crystal; case; theory; remark; switching-induced shift of the electron injection barrier (P away from minus toward the electrode) [eV]
orthorhombic (Pca2_1) Hf0.5Zr0.5O2(001) ferroelectric capacitor with Mo(110) electrodes at zero bias; 8 cation planes thick, ordered alloy, bcc Mo strained to fit the film, abrupt single-domain model, polarization counted from cubic fluorite, with Pt in place of the metal of the electrode's first plane at its top interface, at the top electrode; PBEsol with a finer k-mesh on r²SCAN+rVV10 geometries; "the same calculation in r2SCAN+rVV10 missed its lab check; an electrode reconstructed; includes any change in the interface's bonding"; -0.95